DFT results

| compound | space group | case | method | remark | result |
|---|---|---|---|---|---|
| K2TlGaSe6 | Cm | - | r2SCAN | - | average distance from Tl to its 2 nearest neighbors 3.005 Å; average distance from Ga to its 2 nearest neighbors 2.780 Å |
| ZrCuPdAl | F-43m | - | HSE06 | - | calculated band gap 0.00 eV |
| In4Bi3P | P-43m | - | BLYP | - | V/N 39.4 Å^3/atom |
| epsilon-cobalt monosilicide | - | +2.4% uniaxial strain parallel to [110] | HSE12s | - | calculated band gap 0.00 eV |
| CaReBr5Cl | P1 | - | rVV10 | not the ground state; without LO-TO splitting | top zone-centre optical mode 275 1/cm |
| RuRh3 | Pm-3m | - | PET-OMAD-S (machine-learned potential) | - | V/N 13.4 Å^3/atom |
| MgScHf | P3m1 | - | PBEsol | without LO-TO splitting | top zone-centre optical mode 232 1/cm |
| La2Pd2GeAs | P-6m2 | under 1 GPa | r2SCAN | without LO-TO splitting | top zone-centre optical mode 213 1/cm |